Simulation summary

When the reaction Ru(C6H6)* → Ru(cyclo[CCHCHCHCHCH])* + H* on Al/Ru-terminated RuAl(110) is calculated with r²SCAN+rVV10//rev-vdW-DF2 (remark: this method puts whole depositions too far uphill; an adsorbate's ring lies on the surface, and has nearly left its metal; the slab's lower magnetic state isn't used), the ΔE of reaction with adsorbates at infinite separation is -0.52 eV. When the loss of one H atom from adsorbed CHCHCCHO to the Ir(100) surface, leaving CHCHCCO* and H* is calculated with rev-vdW-DF2 (remark: not checked against measurements), the ΔE of reaction with adsorbates at infinite separation is 0.07 eV. We ran rev-vdW-DF2 on the dissociation step *CF3C(O)2CC(CF3)O → *CC(CF3)O + *CF3C(O)O on the (100) facet of Rh (remark: not checked against measurements) and found that its ΔE of reaction with adsorbates at infinite separation is -0.64 eV. We ran r²SCAN on r²SCAN+rVV10 geometries on the reaction Si-O + H2S → Si-SH + H-O of one molecule with one Si-O bond in Si32C16O48H32 model of organosilicate glass (SiCOH) in which one bridge in four is CH2 (at one 1.63 Å bond picked for a low transition state, with the attacked Si bonded to 3 O and 1 C, and the leaving O to 2 Si at an angle of 138° to the bond) (remark: the same calculation in r2SCAN+rVV10 missed its lab check on reaction energies; the glass is a bond-switching model) and found that its reaction energy relative to the gas-phase molecule and the pristine glass (negative = exothermic) is 1.29 eV. When the reaction Si3H8* + F* → SiH3SiH2SiH2* + HF* on Si-terminated PtSi(011) (axes b < a < c) precovered with 5.1 F per nm² (1.58 nm² cell) is calculated with RPBE//rev-vdW-DF2 (remark: not checked against measurements; it may split as it lands; the surface itself rearranges), the ΔE of reaction with adsorbates at infinite separation is 0.50 eV. We ran rev-vdW-DF2 on the surface step SiH4* + Cl* → SiH3* + HCl* on the Si-terminated NiSi2(111) surface carrying 9.5 preadsorbed Cl per nm² (1.15 nm² cell) (remark: not checked against measurements; the surface itself rearranges; the layer rearranges into a higher form than its reference, and a lower one may exist) and found that its ΔE of reaction with adsorbates at infinite separation is 0.63 eV. We ran optB88-vdW//rev-vdW-DF2 on the reaction Cu(hfac)* → Cu(CF3C(O)CC(CF3)O)* + H* on Al/Cu-terminated θ-CuAl2(101) (hfac: hexafluoroacetylacetonate) (remark: this method puts whole depositions too far uphill) and found that its ΔE of reaction with adsorbates at infinite separation is 0.59 eV. When Hf(N(CH3)2)3(NH)(ads) → Hf(N(CH3)2)3(ads) + NH(ads) on the Hf/N-terminated HfN(100) surface is calculated with RPBE//rev-vdW-DF2 (remark: this method puts whole depositions too far uphill), the ΔE of reaction with adsorbates at infinite separation is 1.67 eV. We ran RPBE//rev-vdW-DF2 on H loss from adsorbed CH3CH2OH to give CH3CHOH* and H* on Ru(0001) after preadsorption of 1.9 C5H5 per nm² (1.59 nm² cell) (remark: not checked against measurements) and found that its ΔE of reaction with adsorbates at infinite separation is 0.11 eV. We ran RPBE//rev-vdW-DF2 on the reaction Al(CH3CH(CH2)CH3)3I* → Al(CH3CH(CH2)CH3)3* + I* on Al/Cu-terminated η2-CuAl(001) (axes b < c < a) (remark: this method puts whole depositions too far uphill; a pose with a barely broken bond is lower) and found that its ΔE of reaction with adsorbates at infinite separation is -0.14 eV. When the reaction AlCpCl2* → AlCl2* + (Cp)* on Al-terminated NiAl(100) is calculated with optB88-vdW//rev-vdW-DF2 (remark: this method puts whole depositions too far uphill; an adsorbate's ring lies on the surface, and has nearly left its metal), the ΔE of reaction with adsorbates at infinite separation is -0.36 eV. We ran rev-vdW-DF2 on cleavage of SiH3Cl* into SiH2Cl* and H* on NiSi(111) with Ni/Si termination and 1.9 preadsorbed EtCp per nm² (1.54 nm² cell) (remark: not checked against measurements; an adsorbed state may be short-lived) and found that its ΔE of reaction with adsorbates at infinite separation is -1.08 eV. We ran rev-vdW-DF2//r²SCAN+rVV10 on the reaction CH3* + H* → CH4(g) (recombinative desorption) at neighbouring atoms of two dimers in one row (Ge-CH3 and Sn-H) on (001)-(2×1) surface of Ge, clean away from the reaction site (2.56 nm² cell) (remark: not checked against measurements) and found that its ΔE to the non-interacting products (reaction energy) is -0.01 eV, its reaction energy ΔE before by-product desorption, products adsorbed is 0.00 eV and its desorption energy E_des (gaseous product) is -0.01 eV. We ran r²SCAN+rVV10//rev-vdW-DF2 on the reaction CH3OH* → CH2OH* + H* on Si/Ti-terminated Ti5Si3(0001) (remark: not checked against measurements; run without spin, with rev-vdW-DF2's change with spin added; the program warned about an electronic state) and found that its ΔE of reaction with adsorbates at infinite separation is -1.87 eV. When the reaction SiBr3CH3* → SiBr2CH3* + Br* on Si-terminated hexagonal MoSi2(10-11) is calculated with rev-vdW-DF2 (remark: not checked against measurements; the surface itself rearranges), the ΔE of reaction with adsorbates at infinite separation is -0.88 eV. We ran RPBE//r²SCAN+rVV10 on the etch step *AlF2 + *O + HF(g) + H2O(g) → *AlF2-F + *O-H + H2O(g) (HF splitting its H-F bond over AlF2 and O, with H2O as the proton's relay) on fluorinated α-Al2O3(0001), with 5.1 terminal F and 5.1 bridging F per nm² (1.37 nm² cell) (remark: not checked against measurements; other bonds change too; the product isn't quite the equation's) and found that its E_rxn (non-interacting products minus non-interacting reactants) is 0.06 eV and its ΔE (separated reactants → adsorbed products) is -0.49 eV. When the ligand transfer F* + BBr3 → Br* + BFBr2, which hands Br to a top Zn atom (originally bonded to 5 F) on ZnF2 (110) surface (1.65 nm² cell) is calculated with HSE06-D3(BJ)//r²SCAN+rVV10 (remark: not checked against measurements; the product has a lower form), the ΔE (most strongly bound state found → separated products) is 1.43 eV. When the reaction O-AlMe(OiPr)* + NH2 → O-AlMe(OCMe2)* + NH3 (hydrogen abstraction by a radical; following O-H* + AlMe2(OiPr) → O-AlMe(OiPr)* + CH4; the grafted Al is bonded to one O and one OH of the surface) on OH-terminated α-cristobalite SiO2(101) with 4.9 OH nm⁻² as single silanols (1.63 nm² cell) is calculated with r²SCAN+rVV10 (remark: not checked against measurements), the reaction energy from separated reactants to separated products at the most favorable site found is -0.69 eV. When CH3NCH2* → CH3NCH* + H* on the Al-terminated Ni2Al3(10-11) surface is calculated with r²SCAN+rVV10//rev-vdW-DF2 (remark: not checked against measurements), the ΔE of reaction with adsorbates at infinite separation is -0.21 eV. We ran HSE06-D3(BJ)//r²SCAN+rVV10 on the etch step (*Ge)SiBr3 + Br(g) → *Ge• + SiBr4(g) (Br• breaking the last Si-Ge back bond, from the Si side) on Ge(111) covered by 1 ML H (one per top Ge atom) (1.25 nm² cell) (remark: not checked against measurements; its electronic state is in doubt; without the halogen atom's spin-orbit coupling) and found that its energy of the separated products relative to the separated reactants is -0.41 eV and its ΔE_rxn (separated reactants → adsorbed products, before desorption) is -0.97 eV. We ran RPBE//rev-vdW-DF2 on the reaction Si3H8* + Cl* → SiH3SiH2SiH2* + HCl* on Ru/Si-terminated CsCl-type RuSi(110) precovered with 7.2 Cl per nm² (0.97 nm² cell) (remark: not checked against measurements; the surface itself rearranges; the layer rearranges into a higher form than its reference, and a lower one may exist; it may split as it lands; an adsorbed state may be short-lived) and found that its ΔE of reaction with adsorbates at infinite separation is 1.11 eV. We ran r²SCAN+rVV10 on the reaction H* + H* → H2(g) (recombinative desorption) at neighbouring atoms of two dimers in one row (Si-H and Si-H) on H-covered Si0.25Ge0.75(001)-2×1, strained to the lattice of Si (−3.0%) (2.36 nm² cell) (remark: not checked against measurements; one random arrangement of the alloy) and found that its E(separated products) − E(initial state) is 2.39 eV, its ΔE_r to the adsorbed state, before desorption is 2.34 eV and its desorption energy of the gaseous byproduct is 0.05 eV. When the reaction Ta-O + HBr → Ta-Br + H-O of one molecule with one Ta-O bond in amorphous Ta2O5 (at one 1.93 Å bond picked as typical, with the attacked Ta bonded to 5 O, and the leaving O to 2 Ta at an angle of 135° to the bond) is calculated with rev-vdW-DF2 on r²SCAN+rVV10 geometries (remark: the same calculation in r2SCAN+rVV10 missed its lab check on reaction energies; a learned potential made the glass; other bonds change too; the search is unsure in glasses with a metal; the molecule falls apart with next to no barrier; the attacked bond doesn't fully break; includes a lasting rearrangement of the glass), the reaction energy relative to the gas-phase molecule and the pristine glass (negative = exothermic) is 1.75 eV. When the etch step (*Si)(*SiF)2SiF + F(g) → Si-F-Si, with the radical bridging the two atoms whose bond has parted (F• breaking the Si-Si chain bond) on Si(110) covered by 1 ML F (one per top Si atom) (1.25 nm² cell) is calculated with r²SCAN+rVV10 (remark: not checked against measurements; a structure isn't fully relaxed), the reaction energy from the separated reactants to the product is -2.93 eV.